DFT results

Compound  System  Method  Remark  Result
amorphous InGaZnO4 (cooled at 3 K/ps)  Ga atom (bonded to 4 O; to 5 O without the defect; 2.98 Å from the defect) at an O vacancy holding one H (charge -1; as H on metal; the missing O was bonded to 1 Ga and 2 Zn; nearest metals Ga at 1.8 Å, Zn at 2.0 Å, Zn at 2.7 Å, Ga at 3.0 Å and Ga at 3.3 Å)  HSE06 on r²SCAN geometries  such values missed their lab check; a learned potential made the glass; metals trap two of the electrons, and in HSE06 such forms are almost never as stable as charge +1; includes a lasting rearrangement of the glass; the sign means little, as η is near 1  ⁷¹Ga NMR quadrupolar coupling parameter C_Q -18.7 MHz
amorphous 2:1:1 indium-gallium-zinc oxide  Ga atom (bonded to 5 O; 3.56 Å from the defect) at interstitial H (charge +1; as a hydroxyl; nearest metals Zn at 2.5 Å, In at 2.6 Å, In at 2.7 Å, In at 2.9 Å and In at 3.2 Å)  HSE06 on r²SCAN geometries  such values missed their lab check; a learned potential made the glass  ⁷¹Ga NMR quadrupolar coupling parameter C_Q 13.5 MHz
amorphous 2:2:1 indium-gallium-zinc oxide  Ga atom (bonded to 4 O; 2.40 Å from the defect) at interstitial H (charge +1; as a hydroxyl; nearest metals Ga at 2.4 Å, In at 2.5 Å, Ga at 2.7 Å, Ga at 2.8 Å and In at 3.2 Å)  HSE06 on r²SCAN geometries  such values missed their lab check; a learned potential made the glass  ⁷¹Ga NMR quadrupolar coupling parameter C_Q -21.7 MHz
amorphous In-Ga oxide (In:Ga = 1:1)  Ga atom (bonded to 4 O at 1.81 to 1.89 Å), defect-free, quenched sample 3  r²SCAN with semicore states  such values missed their lab check; a learned potential made the glass  ⁷¹Ga NMR quadrupolar coupling parameter C_Q -23.6 MHz
amorphous In-Ga-Zn oxide (In:Ga:Zn = 4:2:3)  Ga atom (bonded to 5 O; 3.56 Å from the defect) at an O vacancy holding one H (charge +1; as H on metal; the missing O was bonded to 2 In and 2 Zn; nearest metals In at 2.0 Å, Zn at 2.2 Å, In at 2.3 Å, Zn at 2.6 Å and In at 3.4 Å)  HSE06 on r²SCAN geometries  such values missed their lab check; a learned potential made the glass  ⁷¹Ga NMR quadrupolar coupling parameter C_Q 14.4 MHz
amorphous In-Ga-Zn oxide (In:Ga:Zn = 1:2:1)  Ga atom (bonded to 4 O; 2.49 Å from the defect) at interstitial H (charge -1; as H on metal; nearest metals Zn at 1.7 Å, Ga at 1.9 Å, Ga at 2.5 Å, Ga at 2.8 Å and Zn at 3.1 Å)  r²SCAN  such values missed their lab check; a learned potential made the glass; usually not the lowest form at this charge; includes a lasting rearrangement of the glass  ⁷¹Ga NMR quadrupolar coupling parameter C_Q 26.5 MHz; η_Q 0.75
amorphous In-Ga oxide (In:Ga = 1:2)  Ga atom (neighbours O at 1.87, 1.89 and 1.90 Å; H at 1.55 Å; nearest metal In at 3.02 Å; 1.55 Å from the defect) at interstitial H (charge -1; as H on metal; nearest metals Ga at 1.5 Å, In at 3.0 Å, In at 3.0 Å, Ga at 3.1 Å and Ga at 3.2 Å)  HSE06 on r²SCAN geometries  such values missed their lab check; a learned potential made the glass; usually not the lowest form at this charge; the sign means little, as η is near 1  ⁷¹Ga NMR quadrupolar coupling parameter C_Q 25.4 MHz; η_Q 0.94
amorphous 2:3:1 indium-gallium-zinc oxide  Ga atom (bonded to 5 O at 1.84 to 2.10 Å), defect-free, quenched sample 2  LAK on r²SCAN geometries  such values missed their lab check; a learned potential made the glass  ⁷¹Ga NMR quadrupolar coupling parameter C_Q -22.9 MHz